{"compound": "LiLuHg6", "space_group": "P-6m2", "method": "PBEsol with the coupling to phonons", "electronic specific heat coefficient γ [mJ/(mol K²)]": 11.24}